DFT results

According to r2SCAN+rVV10, hole self-trapping in monoclinic C10H14Cu2I2N4Se2 in P21/c (remark: no self-trapped carrier was found) has an E_ST of 0.00 eV. At the r2SCAN with HSE06 band edges level, a bismuth vacancy in Aurivillius-phase Bi2W2O9 in Pbcn (in the growth that favours it most) (remark: further charges may be stable) shows a defect formation enthalpy with the Fermi energy at midgap of 2.73 eV. According to r2SCAN+rVV10 with HSE06 band edges, lithium at the zinc position in cubic ordered ZnTe0.25Se0.75 in P-43m (in the growth that favours it most) (remark: further charges may be stable) has a formation energy at the VBM for charge state 0 of 1.03 eV and a formation energy at the VBM for charge state -1 of 1.25 eV. According to r2SCAN with HSE06 band edges, strontium at the barium position in frankdicksonite (BaF2) has a ZPL of the conduction-band-to-defect transition (initial charge state +1) of 6.75 eV, a Franck–Condon shift for electron capture at charge +1 of 2.80 eV, a mean energy of the phonons coupled to electron capture by a center of charge +1 of 47 meV, a lower bound on the Huang–Rhys factor S for electron capture in charge state +1 of 60.3, a classical energy barrier to non-radiative electron capture by the defect in charge state +1 of 1.39 eV and an emission peak energy for radiative electron capture in charge state +1 of 3.94 eV.